Calculated properties

[a mean-field microkinetic model on rev-vdW-DF2 (worse than guessing on published processes)] thermal ALD of NiAl on Al-terminated NiAl(100) from Ni(CH2CHCH2)Cp, then AlI3, then H2, doses: 10 Pa for 2 s then 100 Pa for 10 s then 100 Pa for 10 s, with 5 s purges (remark: this model missed its lab check; growth from the precursor alone may be false; the precursor already loosens a ligand as it lands; the model has no sink for the precursor's carbon, so any that stays limits growth; by-products leave only because the model's crowding weakens their binding; self-limited growth, off the film's composition, with solid C favoured): net Al atom uptake per ALD cycle at 400 °C = 0.46 atoms/nm², net Ni atom uptake per ALD cycle at 400 °C = 0.77 atoms/nm²
[a mean-field microkinetic model on optB88-vdW//rev-vdW-DF2 (worse than guessing on published processes)] thermal ALD of CuAl on Al/Cu-terminated η2-CuAl(001) (axes b < c < a) from Cu(P(CH3)3)Cp, then AlCl3, then H2, doses: 10 Pa for 2 s then 100 Pa for 10 s then 100 Pa for 10 s, with 5 s purges (remark: this model missed its lab check; the precursor already loosens a ligand as it lands; the model has no sink for the precursor's carbon, so any that stays limits growth; saturation is unsure, as dense layers rebuild the surface; no growth of CuAl, with solid C favoured; that may be false, as this functional puts deposition too far uphill; a gap in growth may be false, as a full layer can jam in the model): net Al atom uptake per ALD cycle at 200 °C = 0.00 atoms/nm², net Cu atom uptake per ALD cycle at 200 °C = 0.047 atoms/nm²